In2O3 in the amorphous state, O atom (bonded to 3 In; 3.86 Å from the defect) at an O vacancy (charge 0; the missing O was bonded to 3 In; nearest metals In at 1.9 Å, In at 2.4 Å, In at 3.1 Å, In at 3.7 Å and In at 3.8 Å); HSE06 on r2SCAN geometries (remark: such values missed their lab check; a learned potential made the glass; the structure isn't a minimum in HSE06; it may ionize in a larger cell; includes a lasting rearrangement of the glass); oxygen-17 quadrupolar coupling C_Q 4.00 MHz
low-density a-InGaZnO4 (ρ = 5.24 g/cm³), O atom (bonded to 1 In, 2 Ga and 1 Zn; 3.64 Å from the defect) at an O vacancy (charge +2; the missing O was bonded to 2 In and 1 Zn; nearest metals In at 2.0 Å, In at 2.1 Å, Zn at 2.3 Å, Ga at 3.1 Å and Zn at 3.2 Å); LAK on r2SCAN geometries (remark: such values missed their lab check; a learned potential made the glass; includes a lasting rearrangement of the glass); oxygen-17 quadrupolar coupling C_Q 4.48 MHz
amorphous InGaZnO_x (In/Ga/Zn molar ratio 2/2/1), O atom (bonded to 2 Ga and 1 Zn; 2.90 Å from the defect) at interstitial H (charge +1; as a hydroxyl; nearest metals Ga at 2.2 Å, Ga at 2.5 Å, Ga at 2.7 Å, In at 2.8 Å and Ga at 3.3 Å); r²SCAN (remark: such values missed their lab check; a learned potential made the glass); oxygen-17 quadrupolar coupling C_Q 5.56 MHz; EFG asymmetry parameter η 0.72
amorphous In-Zn-O with In:Zn = 1:3, O atom (neighbours Zn at 2.02 Å (which has 3 O), Zn at 2.10 Å (4 O), Zn at 2.11 Å (5 O), In at 2.17 Å (5 O); 2.53 Å from the defect) at an O vacancy holding two H (charge 0; as two H on metals; the missing O was bonded to 1 In and 3 Zn; nearest metals Zn at 2.1 Å, Zn at 2.1 Å, Zn at 2.3 Å, In at 2.3 Å and Zn at 3.2 Å); r²SCAN (remark: such values missed their lab check; a learned potential made the glass); oxygen-17 quadrupolar coupling C_Q 4.78 MHz; EFG asymmetry parameter η 0.52
amorphous In-Ga oxide (In:Ga = 3:1), O atom (bonded to 2 In and 1 Ga; to 3 In and 1 Ga without the defect; 2.82 Å from the defect) at an O vacancy holding one H (charge +1; as H on metal; the missing O was bonded to 1 In and 2 Ga; nearest metals Ga at 1.8 Å, Ga at 2.2 Å, In at 2.3 Å, In at 3.2 Å and Ga at 3.2 Å); r²SCAN (remark: such values missed their lab check; a learned potential made the glass); oxygen-17 quadrupolar coupling C_Q -3.33 MHz; EFG asymmetry parameter η 0.39
amorphous In-Zn-O with In:Zn = 2:1, O atom (bonded to 3 In; 2.81 Å from the defect) at interstitial H (charge -1; as H on metal; nearest metals In at 1.8 Å, In at 1.9 Å, Zn at 2.9 Å, In at 3.0 Å and Zn at 3.4 Å); HSE06 on r2SCAN geometries (remark: such values missed their lab check; a learned potential made the glass; usually not the lowest form at this charge); oxygen-17 quadrupolar coupling C_Q 5.64 MHz
amorphous InGaZnO_x (In/Ga/Zn molar ratio 3/1/1), O atom (bonded to 3 In at 2.09 to 2.14 Å), quenched structure 4, no defects; HSE06 on r2SCAN geometries (remark: such values missed their lab check; a learned potential made the glass); oxygen-17 quadrupolar coupling C_Q 5.93 MHz
amorphous InGaZnO_x (In/Ga/Zn molar ratio 3/1/2), O atom (bonded to 2 In and 1 Ga; 3.89 Å from the defect) at interstitial H (charge -1; as H on metal; nearest metals Zn at 1.8 Å, In at 1.9 Å, Zn at 2.5 Å, In at 2.7 Å and Ga at 3.3 Å); LAK on r2SCAN geometries (remark: such values missed their lab check; a learned potential made the glass; usually not the lowest form at this charge; includes a lasting rearrangement of the glass); oxygen-17 quadrupolar coupling C_Q -4.56 MHz
amorphous InGaZnO_x (In/Ga/Zn molar ratio 1/1/2), O atom (bonded to 2 In and 1 Ga; 3.53 Å from the defect) at interstitial H (charge -1; as a hydroxyl; nearest metals In at 2.5 Å, In at 2.6 Å, In at 2.8 Å, Zn at 2.8 Å and Ga at 3.0 Å); r²SCAN (remark: such values missed their lab check; a learned potential made the glass; metals trap two of the electrons, and in HSE06 such forms are almost never as stable as charge +1; includes a lasting rearrangement of the glass); oxygen-17 quadrupolar coupling C_Q 3.99 MHz; EFG asymmetry parameter η 0.51
amorphous InGaZnO_x (In/Ga/Zn molar ratio 1/1/4), O atom (bonded to 1 In and 3 Zn; 3.72 Å from the defect) at an O vacancy (charge +2; the missing O was bonded to 1 Ga and 3 Zn; nearest metals Zn at 1.8 Å, Zn at 2.3 Å, Zn at 2.3 Å, Ga at 2.3 Å and Ga at 3.2 Å); HSE06 on r2SCAN geometries (remark: such values missed their lab check; a learned potential made the glass; includes a lasting rearrangement of the glass); oxygen-17 quadrupolar coupling C_Q 4.32 MHz
amorphous InGaZnO_x (In/Ga/Zn molar ratio 2/1/1), O atom (bonded to 3 In; 3.82 Å from the defect) at interstitial H (charge -1; as H on metal; nearest metals Ga at 1.6 Å, Zn at 2.4 Å, In at 2.7 Å, In at 3.3 Å and In at 3.3 Å); r²SCAN (remark: such values missed their lab check; a learned potential made the glass; usually not the lowest form at this charge); oxygen-17 quadrupolar coupling C_Q 4.57 MHz; EFG asymmetry parameter η 0.11
amorphous InGaZnO_x (In/Ga/Zn molar ratio 1/3/2), O atom (bonded to 1 In, 2 Ga and 1 Zn at 1.89 to 2.39 Å), quenched structure 4, no defects; r²SCAN (remark: such values missed their lab check; a learned potential made the glass); oxygen-17 quadrupolar coupling C_Q -1.82 MHz; EFG asymmetry parameter η 0.83
amorphous InGaZnO_x (In/Ga/Zn molar ratio 2/3/1), O atom (bonded to 1 In and 2 Ga; 2.71 Å from the defect) at an O vacancy holding one H (charge -1; as H on metal; the missing O was bonded to 1 In and 2 Ga; nearest metals Ga at 1.8 Å, Ga at 1.8 Å, In at 2.1 Å, Ga at 3.6 Å and Ga at 3.6 Å); LAK on r2SCAN geometries (remark: such values missed their lab check; a learned potential made the glass; it may ionize in a larger cell; metals trap two of the electrons, and in HSE06 such forms are almost never as stable as charge +1); oxygen-17 quadrupolar coupling C_Q 5.48 MHz
amorphous In-Ga-O with In:Ga = 1:1, O atom (bonded to 2 In and 1 Ga at 1.79 to 2.11 Å), quenched structure 2, no defects; LAK on r2SCAN geometries (remark: such values missed their lab check; a learned potential made the glass); oxygen-17 quadrupolar coupling C_Q 3.93 MHz
amorphous InGaZnO_x (In/Ga/Zn molar ratio 4/2/3), O atom (bonded to 2 In, 1 Ga and 1 Zn; to 1 In, 1 Ga and 1 Zn without the defect; 3.80 Å from the defect) at an O vacancy holding one H (charge -1; as H on metal; the missing O was bonded to 3 In and 1 Zn; nearest metals In at 2.2 Å, In at 2.2 Å, Zn at 2.3 Å, In at 2.3 Å and Ga at 3.2 Å); HSE06 on r2SCAN geometries (remark: such values missed their lab check; a learned potential made the glass; it may ionize in a larger cell; metals trap two of the electrons, and in HSE06 such forms are almost never as stable as charge +1); oxygen-17 quadrupolar coupling C_Q -2.78 MHz
amorphous In-Ga-O with In:Ga = 1:5, O atom (bonded to 3 Ga at 1.85 to 1.94 Å), quenched structure 2, no defects; r2SCAN with semicore states (remark: such values missed their lab check; a learned potential made the glass); oxygen-17 quadrupolar coupling C_Q 6.72 MHz
amorphous In-Ga-Zn oxide (In:Ga:Zn = 1:2:1), O atom (bonded to 1 In, 1 Ga and 2 Zn; 2.56 Å from the defect) at an O vacancy (charge +2; the missing O was bonded to 1 In, 2 Ga and 1 Zn; nearest metals Ga at 2.4 Å, Zn at 2.5 Å, In at 2.5 Å, Ga at 2.8 Å and Ga at 3.6 Å); r²SCAN (remark: such values missed their lab check; a learned potential made the glass); oxygen-17 quadrupolar coupling C_Q 2.50 MHz; EFG asymmetry parameter η 0.65